{"formula": "orthorhombic In3RhS6", "sg": "Fdd2, No. 43", "xc": "rev-vdW-DF2", "V/N [Å³/atom]": 22.0}